First-principles data

vitreous InGaZnO4, reaction Zn-O + HBr → Zn-Br + H-O of one molecule with one Zn-O bond, at one 1.97 Å bond picked for a low product, with the attacked Zn bonded to 4 O, and the leaving O to 2 Zn and 2 In at angles of 84°, 113° and 166° to the bond by r2SCAN+rVV10 (remark: a learned potential made the glass; other bonds change too; the molecule falls apart with no barrier; the attacked bond doesn't fully break) -> ΔZPE of reaction (vs. free molecule + bare glass) 0.18 eV
beta-Ga2O3 (C2/m), Co on Ga's site, on the Ga site with 6 O neighbours at a mean 2.00 Å, net spin 0 μB at charge 0 and 1 μB at charge -1, in a metastable form at charge -1 by HISS + one-dimensional multiphonon theory with HSE06 coupling (remark: the spin is unsure; a lower electronic state was found; a real capture probably passes through an excited state; the host also self-traps holes; other routes probably dominate; such values missed their lab check badly, and real capture can be far faster) -> hole-capture cross section of the -1 charge state at 300 K, direct multiphonon process 9.6e-22 cm²
amorphous In-Ga-Zn oxide (In:Ga:Zn = 2:1:1), Zn atom (bonded to 4 O; 3.94 Å from the defect) at an O vacancy (charge +2; the missing O was bonded to 1 In and 2 Ga; nearest metals Ga at 1.7 Å, Ga at 2.2 Å, In at 2.3 Å, Zn at 3.1 Å and In at 3.3 Å) by LAK on r2SCAN geometries (remark: such values missed their lab check; a learned potential made the glass; includes a lasting rearrangement of the glass) -> ⁶⁷Zn NMR quadrupolar coupling parameter C_Q 22.4 MHz
Al7BN8 (Cm), interstitial Cr, an ordered alloy by DFT-HSE06 (remark: a lower state may be missing; a further charge may be stable; this method missed its lab check) -> upper limit of the stable charge-state range 3 e, lowest stable charge state q -3 e
α-AlF3(01-12) decorated with a single added AlF3 unit, reaction Al* + 3 F* + 3 Hacnac(g) → Al(acnac)3(g) + 3 HF(g) (acnac = 4-iminopent-2-en-2-olate) at the added Al atom (originally bonded to 5 F), surface area of 1.92 nm² per cell by rev-vdW-DF2//r2SCAN+rVV10 (remark: r2SCAN+rVV10 missed its lab check on which materials etch) -> overall reaction energy per atom removed 2.66 eV
amorphous Ga-Zn oxide (Ga:Zn = 1:5), metal with the most spin at an O vacancy holding one H (charge 0; with one electron trapped on metals) by LAK on r2SCAN geometries (remark: not checked against measurements; a learned potential made the glass; the isotropic part lacks core polarization; such forms are almost never the stable ones; most sites may ionize in a larger cell) -> site-averaged isotropic hyperfine coupling constant of ⁶⁷Zn over 12 sites where that is Zn 409 MHz, min. A_iso(⁶⁷Zn) of 12 sites where that is Zn 334 MHz, a_iso(⁶⁷Zn), max of 12 Zn sites 656 MHz, scatter (1σ) of the isotropic ⁶⁷Zn hyperfine coupling over 12 sites where that is Zn 96 MHz, isotropic ⁶⁷Zn hyperfine coupling (mean over the 3 sites where it's bonded to 2 O) 541 MHz, isotropic ⁶⁷Zn hyperfine coupling (mean over the 9 sites where it's bonded to 3 O) 364 MHz
Si2Cl6 adsorbate on Si-terminated Mo3Si(110) bearing 5.2 I atoms nm⁻², in-plane cell area 1.35 nm² by rev-vdW-DF2 -> longest chlorine-silicon bond length in the adsorbate 2.06 Å, internal Si-Si bond length of the adsorbate 2.34 Å
bare AlN (10-10) substrate, C atom (in C4H10AlO; bonded to 3 H and C; one of 2 alike) of reacted AlMe2(OiPr) (split into C4H10AlO (on Al and N) and CH3 (on Al)), surface concentration Γ = 0.59 nm⁻² by HSE06 ΔSCF on r2SCAN+rVV10 geometries (remark: not checked against measurements; other products may be lower) -> C 1s binding energy shift relative to C bonded to 3 H and C in gas-phase AlMe2(OiPr) -0.54 eV
interstitial O near the interface of amorphous Al2O3 on amorphous In3GaZn2O8, 2.3 Å into the amorphous Al2O3 from interface 1, bonded to 2 O at charge +2, bonded to 1 Al + 1 In + 1 Zn at charge -2 by DFT-HSE06 (remark: one site in one model; the glass itself may hold the carrier; not converged with the cell's size; its depth differs with its charge; this method missed its lab check) -> +2/+1 trap level above the valence band edge of amorphous In3GaZn2O8 0.73 eV, (+2/+1) charge transition level below the CBM of amorphous In3GaZn2O8 1.54 eV, +2/+1 trap level above the valence band edge of amorphous Al2O3 0.55 eV, (+2/+1) charge transition level below the CBM of amorphous Al2O3 4.88 eV
product complex of the gas-phase ligand exchange Ti(N(CH3)2)4 + Al(CH3)2Cl → Ti(N(CH3)2)3Cl + Al(N(CH3)2)(CH3)2, multiplicity: singlet by PBE0-D3(BJ)//ωB97X-D3(BJ) (remark: not checked against measurements) -> H − H(separated reactants) at 298 K -151.5 kJ mol⁻¹
hydroxylated (0001) surface of wurtzite ZnO with 5.6 bridging OH groups per nm², Cl atom (bonded to Si; one of 2 alike) of intact adsorbed SiHCl3, surface concentration Γ = 0.92 nm⁻² by PBEsol ΔSCF on r2SCAN+rVV10 geometries (remark: its lab check passed, but had no case like this; the slab has an unscreened polarization field; the slab's own field lowers the top's lines by roughly 0.2 eV against the substrate's; at best metastable, as a reacted form is lower; a bond of the surface opens) -> Cl 2p3/2 core ionization energy (relative to the vacuum level of the surface with no adsorbate, calibrated using one experimental peak) 202.57 eV
vitreous TiSi2O6, one NO molecule, at one cell's bottleneck, in a ring of 7 Si and 7 O atoms, centred 1.76 Å from the nearest atom of the undisturbed glass, closest contact N to O 2.48 Å by transition-state theory on r2SCAN+rVV10 (remark: not checked against measurements; a learned potential made the glass; the search can miss sites where the gas takes an electron or reacts; uncertain by an order of magnitude or more; a real film may be far more permeable) -> log10 P at 200 °C for that cell (dilute-gas permeability P in mol/(m·s·Pa)) -22.6, log10 P at 400 °C for that cell (dilute-gas permeability P in mol/(m·s·Pa)) -20.5, log10 P at 900 °C for that cell (dilute-gas permeability P in mol/(m·s·Pa)) -18.2